First-principles data

[HSE06] Mg3MoN4 (magnesium molybdenum nitride) (Pmn21): lattice constant a = 6.712 Å, lattice constant b = 5.804 Å, lattice constant c = 5.226 Å, density = 3.669 g/cm³, mean distance to the nearest neighbour = 1.927 Å
[HSE06] Mg3HgTe4 (P-43m), at 2 GPa: lattice constant a = 6.385 Å, density = 5.001 g/cm³, mean distance to the nearest neighbour = 2.758 Å, shortest distance from Mg to its first shell of neighbours = 2.751 Å, longest distance from Mg to its first shell of neighbours = 2.751 Å, change in volume = -4.667 %